Task: estimate the r²SCAN with spin-orbit coupling, by independent particles and with the shift to HSE06's gap result for PbS3 [P2_1/m] (gap: HSE06, wavelength: 589, thickness: 500).
Answer: polarization anisotropy of the absorption onset with spin-orbit coupling 0.80 eV, α at 589 nm with spin–orbit interaction 28.62 per μm, maximum theoretical photovoltaic efficiency of a 500 nm thick absorber layer including spin-orbit coupling 17.8 % and ε_∞ (IPA+SOC) 12.35

Q: What does r²SCAN with spin-orbit coupling, by independent particles and with the shift to HSE06's gap give for BiSb3S6 [P2_1/m] (gap: HSE06, wavelength: 589, thickness: 500)?
A: The polarization anisotropy of the absorption onset with spin-orbit coupling is 0.10 eV, the α at 589 nm with spin–orbit interaction is 9.08 per μm, the maximum theoretical photovoltaic efficiency of a 500 nm thick absorber layer including spin-orbit coupling is 25.5 % and the ε_∞ (IPA+SOC) is 12.14.